Computed values

Q: What does PBEsol + Landauer transport give for an N interstitial at the Σ3 (111)[1-10] symmetric tilt grain boundary of CsCl-type NiAl (segregant areal density 7.04 nm^-2) (remark: the same calculation in r2SCAN missed its lab check on pure metals' clean boundaries; may not be converged)?
A: The increase in resistance-area product over the clean boundary is 0.305 fΩ m², the specific resistance is 0.984 fΩ m², the mean electron reflection probability is 51.6 % and the Landauer G/A is 0.5239 ×10¹⁵ S/m².